DFT results

- Pb$_{2}$SnBr$_{6}$ in C2/m: r2SCAN meta-GGA high-frequency dielectric constant ε$_{∞}$ (r2SCAN) 5.48
- CdSiSe2S in C2221: r2SCAN meta-GGA high-frequency dielectric constant ε$_{∞}$ (r2SCAN) 5.37
- AlSbO4 in I41md: r2SCAN meta-GGA high-frequency dielectric constant ε$_{∞}$ (r2SCAN) 3.67
- chalcopyrite MgSnP$_{2}$: r2SCAN meta-GGA high-frequency dielectric constant ε$_{∞}$ (r2SCAN) 8.10
- NaCa$_{2}$SiN$_{3}$ in C2/m: r2SCAN meta-GGA high-frequency dielectric constant ε$_{∞}$ (r2SCAN) 4.63
- Ca$_{2}$CrN$_{3}$ in P$\bar{1}$: r2SCAN meta-GGA high-frequency dielectric constant ε$_{∞}$ (r2SCAN) 6.63
- Mg9Se8Br2 in R-3m: r2SCAN meta-GGA high-frequency dielectric constant ε$_{∞}$ (r2SCAN) 5.14
- Cd3AsBr3 in Pm: r2SCAN meta-GGA high-frequency dielectric constant ε$_{∞}$ (r2SCAN) 5.02